First-principles data

crystal  symmetry  method  occupation n_5p per Te atom  occupied Te 5p band center relative to the valence band maximum [eV]
Cs2LiNbTe4  Fddd  r2SCAN+rVV10  4.7  -1.63